First-principles data

r2SCAN on HSE06 geometries predicts that hydrogen at an interstitial site next to a gallium-on-arsenic antisite defect (H$_{i}$–Ga$_{As}$) in cubic GaAs (charge 0, spin 1/2, about Cs symmetry, nucleus: H with 2 Ga at 1.66 to 1.69 Å, part of the defect, 1.69 Å from the atom with the most spin) has a ¹H Fermi contact coupling of -6.57 MHz, a ¹H anisotropic hyperfine constant b (A∥ = a + 2b) of 3.55 MHz and an integrated spin magnetization in the atom's Voronoi volume of 0.042 electrons. ωB97M-V/SMD//B3LYP-D4 predicts that Si(OH)F$_{2}$-CH$_{2}$SiH$_{3}$ Si-C bond oxidation by aqueous H$_{2}$O$_{2}$, cluster model of SiC or SiCO (1 M etchant, +3 explicit H2O, multi-step oxidation) (remark: this method missed its lab check; in ωB97M-V/SMD it lies below a neighboring minimum, so is no barrier from that side) has a relative Gibbs energy of TS1 (Si-O bond forming and H transfer, 25 °C, separated reactants taken as zero) of 56.5 kJ/mol. r2SCAN meta-GGA predicts that ZnO (hexagonal, P63mc) with 6.25% Hf occupancy on the Zn site (2.6×10²¹ cm⁻³) (periodically repeated neutral impurity with 3m point symmetry, at the pure host's r2SCAN lattice constants, SOC not included) (remark: not checked against measurements; another form is close in energy, and other methods may prefer it) has a root-mean-square matrix element for electron scattering by dopants, multiplied by the cell volume, at wavevector transfer 0.60 Å⁻¹ and 1.05 eV from the band edge of 39 eV Å³. HSEsol gives an yttrium-on-zirconium substitution next to a niobium-on-zirconium substitution (Y$_{Zr}$–Nb$_{Zr}$) in monoclinic ZrO$_{2}$ in P2$_{1}$/c (most stable configuration of each charge state) (remark: not checked against measurements) a (0/+1) thermodynamic transition level above the valence band edge of 0.30 eV, a pressure coefficient of ε(+1/0) − E$_{V}$ of 7 meV/GPa and a pressure coefficient of the (+1/0) transition level relative to the conduction band, as depth below the CBM of 0 meV/GPa. r2SCAN+rVV10 predicts that the etch reaction AlF3(s) + 3 Hdmae(g) → Al(dmae)3(g) + 3 HF(g) (dmae = 2-dimethylaminoethoxide) of bulk AlF$_{3}$ crystal in R-3c has an overall energy of reaction per atom etched of 3.20 eV. r2SCAN+rVV10//rev-vdW-DF2 predicts that the formation of Cp_ads and H_ads from CpH_ads on the Si/Ti-terminated Ti$_{5}$Si$_{3}$(0001) slab (remark: not checked against measurements; run without spin, with rev-vdW-DF2's change with spin added; the program warned about an electronic state) has a ΔE$_{r}$ (each adsorbed species calculated separately) of -1.42 eV. RPBE on r2SCAN geometries gives Os on Zr's site in ZrN in Fm-3m (rich limits set by the pure elements or spontaneous vacancies, ignoring other compounds) (remark: not checked against measurements) an Os impurity formation energy in the Zr-rich limit, referenced to bulk Os of 5.40 eV and an Os impurity formation energy in the N-rich limit, referenced to bulk Os of 3.43 eV. rev-vdW-DF2 gives an adlayer of NH2 on Ir(100) (1.19 nm² cell) (remark: the surface itself rearranges; a forced packing, past saturation) an average formation energy per adsorbed species at 14.3 per square nanometre, relative to NH$_{3}$ and H$_{2}$ in the gas phase of 0.07 eV. r2SCAN meta-GGA predicts that an O atom (bonded to 2 Ga and 1 Zn; 2.74 Å from the defect) at interstitial H (charge -1; as a hydroxyl; nearest metals Ga at 2.5 Å, Ga at 2.5 Å, Ga at 2.5 Å, Zn at 2.6 Å and Ga at 3.2 Å) in amorphous Ga-Zn oxide (Ga:Zn = 5:1) (remark: not checked against measurements; a learned potential made the glass; metals trap two of the electrons; without the cell's charged background, about 0.2 eV higher per unit of positive charge; with the core hole its sign may differ) has an initial-state O 1s core-level binding energy shift relative to the O average in the defect-free film of -0.40 eV and an initial-state O 1s core-level binding energy shift relative to the same atom in the defect-free structure of -0.04 eV. HSE06 on r2SCAN geometries gives Ge-substituted BP (F-43m, B-site dopant fraction 6.25%, dopant concentration 2.7×10²¹ cm⁻³) (periodically repeated neutral dopants, lattice constants fixed at the undoped r2SCAN values, no SOC) (remark: this method missed its lab check) an electron optical effective mass of 0.420 m₀ and an intraband plasma frequency of 2.97 eV. rev-vdW-DF2 predicts that the reaction CH3C(CH2)CH2* → CH2CCH2* + CH3* on Al/Cu-terminated η2-CuAl(001) (axes b < c < a) (remark: this method missed its lab check) has a transition-state energy relative to the adsorbed reactant of 1.81 eV. PBEsol on rescaled r2SCAN geometries predicts that oxygen at an interstitial site (O$_{i}$) in NiSi$_{2}$ in Fm$\bar{3}$m (H$_{2}$O/H$_{2}$ atmosphere at 1 bar per gas, in the absence of compound formation) (remark: not checked against measurements) has a log10 of the equilibrium concentration of dissolved O in atoms per host atom at 100 °C of -21.5, a log10 of the equilibrium concentration of dissolved O in atoms per host atom at 400 °C of -12.6 and a log10 of the equilibrium concentration of dissolved O in atoms per host atom at 800 °C of -8.3. HISS predicts that a Si dangling bond (backed by three Si) with added CH3 near the interface of SiO2 on Si0.75Ge0.25(001) strained to Si (0.8 Å into the Si0.75Ge0.25 from interface 2) (remark: one site in one model; the site was built around H, so may be tight; a lower structure may be missing; its depth differs with its charge; not checked against measurements) has a binding energy with respect to a gas-phase CH$_{3}$ radical, positive when bound, with charge q = 0 before and after of 2.41 eV, a binding energy (bound if positive) w.r.t. the free CH$_{3}$ radical, p-type limit with E$_{F}$ at the VBM of Si$_{0.75}$Ge$_{0.25}$ of 2.41 eV, a binding energy (positive if bound) relative to a free CH$_{3}$ radical, Fermi level at mid-gap of Si$_{0.75}$Ge$_{0.25}$ of 2.41 eV and a binding energy (bound if positive) w.r.t. the free CH$_{3}$ radical, n-type limit with E$_{F}$ at the CBM of Si$_{0.75}$Ge$_{0.25}$ of 2.23 eV. r2SCAN meta-GGA gives an O atom (bonded to 2 In and 2 Ga; 2.43 Å from the defect) at interstitial H (charge +1; as a hydroxyl; nearest metals In at 2.5 Å, In at 2.6 Å, In at 2.8 Å, Ga at 2.8 Å and In at 3.1 Å) in amorphous In-Ga mixed oxide with a molar In-to-Ga ratio of 2:1 (remark: such values missed their lab check; a learned potential made the glass) a ¹⁷O quadrupole coupling C_Q (eQV_zz/h) of -2.27 MHz and a quadrupolar asymmetry parameter η$_{Q}$ of 0.43. r2SCAN+rVV10 on r2SCAN geometries gives cleavage through a sheet of In on Cu sites in the (100) plane of Cu in Fm$\bar{3}$m (3.92 In atoms/nm² (1 per 4 primitive surface cells), charge-neutral supercell, cleaved between atomic layers 1.79 Å apart) (remark: not checked against measurements) a change in rigid work of separation per In atom relative to the pure crystal of -0.92 eV, an ideal cleavage strength (rigid separation, estimated at the opening where the r2SCAN stress peaks) of 21.7 GPa and a relative change in peak traction compared with the pure crystal, estimated at the r2SCAN peak opening of -14.1 %. r2SCAN+rVV10 predicts that the etch step (*Sb)2(*SbH)GaCl → the surface without it + GaCl(g) (GaCl leaving; once the site has reacted with 1 HCl) on adsorbate-free GaSb(110) (1.58 nm² surface cell) has a ZPVE correction to the reaction energy to the isolated products of -0.05 eV. DD-r2SCAN gives a substitutional cobalt atom (Co$_{C}$) in diamond (C) (total spin moment of 1 μB in the 0 charge state and 2 μB in the -1 charge state) an offset ΔQ of the potential energy curve minima for charge states 0 and -1 of 0.85 amu^½ Å and a maximum ionic displacement between the 0 and -1 charge states of 0.09 Å. DD-r2SCAN predicts that Si on C's site next to Si on C's site in 4H-SiC in P63mc (in its lowest form at each charge) (remark: not checked against measurements) has a relaxation volume ΔV$_{rel}$ of the 0 charge state of 30.9 Å3, a slope of the defect formation energy versus biaxial strain in the (001) plane (tensile positive) for charge state 0 of -849 meV/%, a strain derivative of the defect formation energy for uniaxial stress along [100] (tensile strain positive), charge state 0, minimum over defect orientations of -343 meV/% and a rate of change of the formation energy with uniaxial-stress tensile strain along [100], q = 0, highest value over orientations of -336 meV/%. r2SCAN meta-GGA predicts that hydrogen at an interstitial site next to a silicon vacancy (H$_{i}$–V$_{Si}$) in α-quartz SiO$_{2}$ in P3$_{2}$21 (most stable configuration of each charge state) (remark: the supercell may bias an open shell's anisotropy; depends on the cell's size; not checked against measurements) has a minimum principal component of the elastic dipole tensor, charge state +1, Fermi level at the valence band maximum (positive for expansion) of -22.5 eV, an intermediate principal component of the defect elastic dipole in charge state +1, Fermi energy at the valence-band maximum, positive for a defect that expands the host of 4.1 eV and a largest elastic dipole eigenvalue at charge +1, Fermi energy at the valence-band maximum (positive if the lattice expands) of 15.2 eV. HISS predicts that a bismuth-on-silicon substitution (Bi$_{Si}$) in Si$_{2}$N$_{2}$O in Cmc2$_{1}$ (total spin moment of 1 μB in the 0 charge state and 0 μB in the -1 charge state) (remark: such values missed their lab check) has an E$_{rel}$ (q = 0, from the q = -1 geometry) of 1.16 eV, a Huang–Rhys factor in charge state 0, starting from the geometry of charge state -1 of 54, a ħω_eff, charge state q = 0, along the 0/-1 configuration coordinate of 18 meV, an E$_{rel}$ (q = -1, from the q = 0 geometry) of 1.24 eV, a Huang–Rhys factor in charge state -1, starting from the geometry of charge state 0 of 44 and a ħω_eff, charge state q = -1, along the 0/-1 configuration coordinate of 24 meV. DD-PBE0 on HSE06 geometries gives a manganese-on-boron substitution (Mn$_{B}$) in c-BN (charge 0, spin 2, about D2d symmetry, nucleus: N with 3 B at 1.50 to 1.54 Å and 1 Mn at 1.81 Å, 1.81 Å from the atom with the most spin, mean of 4 alike) (remark: the ground state is unsure) a ¹⁴N isotropic hyperfine coupling constant of -0.52 MHz, a ¹⁴N dipolar HFCC A$_{dip}$ (A∥ = A$_{iso}$ + 2A_dip) of 0.79 MHz, a quadrupolar coupling constant C$_{Q}$ for nitrogen-14 of -1.67 MHz and an integrated spin magnetization in the atom's Voronoi volume of 0.057 electrons. DFT (PBEsol) predicts that a CuInP2S6-type monolayer of CuYP2S6 (relaxed from a polar start, dipole pointing up) (remark: not checked against measurements; another form is lower than the polar one) has a unit cell length a of 6.141 Å, a vertical distance between the topmost and bottommost atoms of 3.39 Å, an out-of-plane polarization P_2D (positive upward) of 3.44 pC/m and a V(top vacuum) − V(bottom vacuum) of 0.389 V. rev-vdW-DF2 gives Si2H6 adsorbed on Ru(0001) precovered with 3.1 Me-amd per nm² (1.59 nm² cell, Me-amd: N,N'-dimethylacetamidinate) (remark: an adsorbed state may be short-lived; only a state on top of the layer, and a chemisorbed one may have been missed; it may split as it lands) a net Bader charge of the adsorbate of 0.00 e, a work function shift upon adsorption of 0.07 eV and a highest adsorbate normal-mode frequency (harmonic approximation) of 2175 1/cm. RPBE//rev-vdW-DF2 gives the AlCl₃F* → AlCl₂F* + Cl* step on Al-terminated D0₂₃-ZrAl₃(110) (remark: no saddle, as the path falls straight to the products; the top lies below the separated reactants or products) a barrier along the proposed path, relative to the adsorbed reactant of -0.10 eV. r2SCAN-D4/SMD//B3LYP-D4 gives the aqueous-phase reaction of F⁻ with SiF$_{3}$-SiH$_{2}$SiH$_{3}$ (Si cluster model) that breaks the Si-Si bond (1 M etchant, 3 more waters treated explicitly, associative channel, distinct from the lowest-lying path found) (remark: this method missed its lab check; rough, as a constrained structure stands in for a saddle) a free energy of activation ΔG$_{act}$ (25 °C, max. rise from reactants or any prior minimum) of 66.1 kJ/mol. transition-state theory on rev-vdW-DF2//r2SCAN+rVV10 predicts that the reaction Ga(C2H5)3(g) + H* → Ga(C2H5)2* + C2H6(g) (exchange with a surface group; the molecule's C atom bonds to the surface group's H atom, and the rest of the molecule stays on the surface) at a surface Al atom on H-precovered AlN(0001) (H on 3 of every 4 surface atoms, 1.00 nm² slab cell) (remark: not checked against measurements; a higher saddle may lie on the way; a lower path may exist; the saddle covers only a later part of the step) has a log10 k (s⁻¹) for barrier crossing starting from an intermediate, 1100 °C of 6.5, a log10 k (s⁻¹) for barrier crossing starting from an intermediate, 1350 °C of 7.6 and a log10 k (s⁻¹) for barrier crossing starting from an intermediate, 1600 °C of 8.5. r2SCAN meta-GGA gives a substitutional sulfur atom next to a substitutional carbon atom (S$_{Ge}$–C$_{Ge}$) in alpha-Ge (total spin moment of 1 μB in the +1 charge state and 0 μB in the 0 charge state) (remark: such barriers missed their lab check, and real ones can be far lower) a classical activation energy for electron capture at charge +1, from the CC diagram of 0.27 eV, a ΔE$_{b}$ for e⁻ capture (Marcus), initial charge state +1 of 0.27 eV and a Marcus barrier for valence-band hole capture by the 0 charge state of 0.00 eV. LAK on r2SCAN geometries gives an O atom (bonded to 3 In and 1 Zn at 1.98 to 2.17 Å) in amorphous InGaZnO_x (In/Ga/Zn molar ratio 10/1/1) (pristine structure from quench run 7) (remark: such values missed their lab check; a learned potential made the glass) a ¹⁷O quadrupole coupling C_Q (eQV_zz/h) of 1.20 MHz. transition-state theory on RPBE predicts that Ru adatom on Ru(1 ML)/Ta(110), pseudomorphic (remark: not checked against measurements; the adatom is partly embedded, or the surface buckles under it; the clean slab's structure differs between functionals; the added element's arrangement is assumed; the prefactor is assumed, and may be tenfold off) has a site-exchange rate per path with a top-layer atom, 25 °C of 200000 s⁻¹, a site-exchange rate per path with a top-layer atom, 100 °C of 8.1e+06 s⁻¹, a site-exchange rate per path with a top-layer atom, 250 °C of 5.9e+08 s⁻¹ and a site-exchange rate per path with a top-layer atom, 400 °C of 6.8e+09 s⁻¹. r2SCAN with semicore states predicts that a Ga atom (bonded to 4 O at 1.83 to 1.84 Å) in amorphous In-Ga-Zn oxide (In:Ga:Zn = 1:2:1) (defect-free, quenched sample 8) (remark: such values missed their lab check; a learned potential made the glass; the sign means little, as η is near 1) has a ⁷¹Ga quadrupole coupling constant (C_Q) of -3.6 MHz. DFT (PBEsol) predicts that W_4 on clean IrO$_{2}$(110) (best structure from the search, no reaction with the substrate) (remark: the same calculation in r2SCAN+rVV10 missed its lab check; may include a change of the surface itself; a larger cell may hold a lower, longer shape; rests on an intact structure that is metastable against reacting with the surface; the thin slab distorts) has an energy per atom relative to the bulk metal of 1.36 eV, an energy released per atom on forming the adsorbed cluster from free gas-phase atoms (positive if exothermic) of 7.79 eV and a fragmentation energy into adsorbed clusters of 2 and 2 atoms of -0.43 eV. HISS predicts that interstitial Na near the interface of HfO2/SiO2 on Si(001) (model 2) (2.8 Å into the amorphous SiO2 from interface 3, the second interface of SiO2 with HfO2, bonded to 2 O at charge +1, Fermi level at the VBM of Si, against bcc Na) (remark: one site in one model; a hybrid's energy for a metal is a doubtful reference; not checked against measurements) has a defect formation energy in charge state +1 of -2.51 eV.